Calculated properties

HSE06 hybrid DFT predicts that Li2MnSnSe4 in I-4 (-3% isotropic strain within the (001) plane) has a calculated VBM–CBM gap of 2.49 eV. In experiments on unstrained Li2MnSnSe4 (orthorhombic), the band gap is 2.03 eV.
PET-OMat-S (machine-learned potential) predicts that Ag2CdI4 in I-42m (+2.4% biaxial strain in the (100) plane) has a strain energy of 1.682 meV per atom and a mean in-plane stress (negative in compression) of 0.281 GPa.
r2SCAN meta-GGA gives Nb4Ta3TiSi4 in C2/m a volumetric mass density of 9.042 g/cc, a mean distance to the closest neighbouring atom of 2.637 Å, a unit-cell parameter a of 5.272 Å, a b-axis lattice constant of 14.21 Å, a length of lattice vector c of 5.271 Å and a conventional-cell β of 92.08 °.
SevenNet-l3i5 (machine-learned potential) predicts that AlAgCo<sub>2</sub> in P3m1 has a stiffness matrix element C44 of 36.20 GPa, a polycrystalline Poisson's ratio ν (Hill average) of 0.400, a longitudinal sound speed in the polycrystalline material of 5.516 km s⁻¹, a polycrystalline shear wave velocity of 2.254 km s⁻¹ and a Debye temperature Θ<sub>D</sub> from the average sound velocity of 316.5 K.
revTPSS gives Al<sub>3</sub>Ru in P-3m1 a calculated VBM–CBM gap of 0.00 eV.
GGA-PBEsol predicts that Al<sub>4</sub>V<sub>2</sub>Y in I4/mmm has a bulk resistivity at room temperature of 29.5 μΩ-cm.
optB88-vdW predicts that SnPb<sub>3</sub>Se<sub>4</sub> in R-3m has a cell volume per atom of 29.3 Å³/atom.
rSCAN predicts that TaNaN<sub>2</sub> in R-3m has a cell volume per atom of 11.8 Å³/atom.
DFT-LDA predicts that Sr<sub>4</sub>As<sub>2</sub>BrI in R-3m has a cell volume per atom of 32.0 Å³/atom.
r2SCAN meta-GGA predicts that InTlBr<sub>3</sub> in R3 has a stiffness matrix element C33 of 13.18 GPa, a stiffness matrix element C44 of 7.13 GPa, a maximum zone-centre phonon frequency ω<sub>max</sub> of the modelled cell of 156.7 cm-1, a polycrystalline Poisson's ratio ν (Hill average) of 0.385, a longitudinal sound speed in the polycrystalline material of 1.998 km s⁻¹ and a polycrystalline shear wave velocity of 0.863 km s⁻¹.
SCAN+rVV10 predicts that BaLi<sub>2</sub>P<sub>2</sub> in I4/mmm has a cell volume per atom of 19.7 Å³/atom.
r2SCAN meta-GGA gives Al<sub>5</sub>Sb<sub>3</sub>Se<sub>3</sub> in Pmm2 a m<sub>h</sub>* (harmonic average over directions) of 0.288 m₀.
r2SCAN+D3(BJ) predicts that Al2In2PAsSb2 in Fmm2 (+1% uniaxial strain along [100]) has a strain energy of 0.746 meV per atom and a uniaxial stress (+ tensile, − compressive) of 0.860 GPa.
SevenNet-0 (machine-learned potential) predicts that In<sub>2</sub>Ag<sub>2</sub>Te<sub>3</sub>Se in C2 has a formation enthalpy of -0.34 eV per atom.
MACE-MPA-0 (machine-learned potential) predicts that V<sub>2</sub>NiTe<sub>4</sub> in C2/m (remark: without LO-TO splitting) has a highest-frequency Γ mode without LO–TO splitting of 218 cm-1.
HSE06 hybrid DFT gives CaAgZnSi2 in I-4m2 (+3% biaxial strain in the (001) plane) (remark: without LO-TO splitting) a highest-frequency Γ mode without LO–TO splitting of 456 cm-1.